Q: What does transition-state theory on PBEsol give for an Cu adatom at a close-packed step on Cu(100) with Ru at alternate step-edge sites (remark: the same calculation in r2SCAN+rVV10 missed its lab check on barriers; the added element's arrangement is assumed)?
A: The downhill hop rate across the step edge, per path, 25 °C is 0.46 s⁻¹, the downhill hop rate across the step edge, per path, 100 °C is 180 s⁻¹, the downhill hop rate across the step edge, per path, 250 °C is 160000 s⁻¹ and the downhill hop rate across the step edge, per path, 400 °C is 7.1e+06 s⁻¹.